Simulation summary

## fluorite-type CoSi2, substitutional Ga on the Co site (Ga_Co), 1 out of 8
DFT-LDA results
remark: doubtful: it includes the strain energy of another functional's geometry
substitution energy: 2.7 eV

## Nb2Sn3S6Se4 (P1), substitutional Ta on the Sn site (Ta_Sn) (next to 4 S and 2 Se), 1 out of 6
r²SCAN-L results
remark: doubtful: it includes the strain energy of another functional's geometry
substitution energy: -1.6 eV

## Cr23C6 (Fm-3m), substitutional Re on the Cr site (Re_Cr) (12-fold site), 1 out of 23
WC results
remark: doubtful: it includes the strain energy of another functional's geometry
substitution energy: 0.6 eV

## VPt3Te8 (P-3m1), substitutional Ta on the Pt site (Ta_Pt) (site 2 of 2), 1 out of 9
PET-OMat-S (machine-learned potential) results
remark: doubtful: it includes the strain energy of another functional's geometry
substitution energy: 1.4 eV

## MgZnGaAl2 (I4mm), Li substituting for Mg, 1 in 5
DFT (PBEsol) results
substitution energy: -0.2 eV

## PdNiAgIn2 (P3m1), substitutional Au on the Pd site (Au_Pd) (next to 6 Ag, 2 In and 3 Ni), 1 out of 6
r2SCAN meta-GGA results
substitution energy: 0.2 eV

## quadruple perovskite EuCu3Mn4O12, substitutional Cr on the Mn site (Cr_Mn), 1 out of 8
r2SCAN meta-GGA results
remark: not the ground state; doubtful: it includes the strain energy of another functional's geometry
substitution energy: -0.5 eV

## InSn3 (I4/mmm), Ge substituting for In, 1 in 8
DFT (PBEsol) results
substitution energy: 0.3 eV

## V4AuCuC2 (P-6m2), substitutional Ni on the Cu site (Ni_Cu), 1 out of 4
HSE06 hybrid DFT results
substitution energy: -0.3 eV

## Cd3Zn2S3Te2 (Cm), substitutional Hg on the Cd site (Hg_Cd) (site 3 of 3), 1 out of 9
DFT-LDA results
remark: doubtful: it includes the strain energy of another functional's geometry
substitution energy: 0.7 eV

## ZrTi5C6 (P4/mmm), B substituting for C (site 3 of 4), 1 in 24
DFT (PBEsol) results
substitution energy: 1.4 eV

## LaIr2SnGe (P4/nmm), substitutional Al on the Ge site (Al_Ge), 1 out of 8
HSE06 hybrid DFT results
substitution energy: -0.1 eV

## Ni6CuAl5 (C2/m), substitutional Ga on the Ni site (Ga_Ni) (next to 7 Al, 1 Cu and 6 Ni), 1 out of 12
PET-OMat-S (machine-learned potential) results
substitution energy: 1.2 eV

## GeAs2Te4 (R-3m), B substituting for Ge, 1 in 4
rev-vdW-DF2 results
substitution energy: 2.4 eV

## WMoRuNi (Pmm2), substitutional Fe on the Mo site (Fe_Mo), 1 out of 8
r²SCAN+rVV10 results
substitution energy: 0.7 eV

## Sr2Pd4ZnSi3 (P-4m2), substitutional Sb on the Si site (Sb_Si) (4-fold site), 1 out of 12
PET-OMat-S (machine-learned potential) results
substitution energy: -0.3 eV

## ZrPt5Sb (P4/mmm), substitutional Hf on the Zr site (Hf_Zr), 1 out of 4
r2SCAN meta-GGA results
substitution energy: -0.1 eV

## B5N4As (Imm2), Zn substituting for B (next to 3 N), 1 in 25
SOGGA results
remark: doubtful: it includes the strain energy of another functional's geometry
substitution energy: 2.2 eV

## Ag2CuAl (P4mm), substitutional Zn on the Al site (Zn_Al), 1 out of 8
HSE06 hybrid DFT results
substitution energy: 0.2 eV

## MgCd5S6 (P3m1), As substituting for S (site 2 of 6), 1 in 18
PET-OMat-S (machine-learned potential) results
substitution energy: 2.0 eV

## CuAuSn (I4/mmm), substitutional Li on the Cu site (Li_Cu), 1 out of 10
DFT-LDA results
remark: doubtful: it includes the strain energy of another functional's geometry
substitution energy: -1.1 eV

## Ag2GaGeTe4 (I-4), substitutional Zn on the Ga site (Zn_Ga), 1 out of 4
DFT (PBEsol) results
substitution energy: -0.3 eV

## HfZrTi2N4 (R-3m), substitutional Nb on the Hf site (Nb_Hf), 1 out of 4
r2SCAN meta-GGA results
substitution energy: 1.4 eV

## SrPtAl6 (P4/mmm), Pd substituting for Pt, 1 in 4
r2SCAN meta-GGA results
substitution energy: 0.9 eV

## VCo3 (Pm-3m), Cr substituting for V, 1 in 8
BLYP results
remark: doubtful: it includes the strain energy of another functional's geometry
substitution energy: 0.9 eV

## Ti5Ge3 (P6_3/mcm), substitutional Ir on the Ge site (Ir_Ge), 1 out of 12
HSE06 hybrid DFT results
substitution energy: 0.6 eV

## CaCu2Si (P6_3/mmc), substitutional Zn on the Cu site (Zn_Cu), 1 out of 16
DFT (PBEsol) results
substitution energy: 0.2 eV

## Y6Sb5Se (C2/m), substitutional Si on the Sb site (Si_Sb) (site 2 of 3), 1 out of 15
HSE06 hybrid DFT results
remark: doubtful: it includes the strain energy of another functional's geometry
substitution energy: 1.1 eV

## Mn2Fe5Co (I4/mmm), substitutional Ni on the Co site (Ni_Co), 1 out of 4
MACE-MPA-0 (machine-learned potential) results
substitution energy: 0.1 eV

## monoclinic WP2, substitutional Ag on the W site (Ag_W), 1 out of 12
r2SCAN meta-GGA results
substitution energy: 3.5 eV

## Cu3Au-type MnNi3, substitutional Sc on the Ni site (Sc_Ni), 1 out of 24
PET-OMat-S (machine-learned potential) results
substitution energy: -0.1 eV

## TaW3 (P4/mmm), Zr substituting for Ta, 1 in 8
N12 results
remark: doubtful: it includes the strain energy of another functional's geometry
substitution energy: 0.8 eV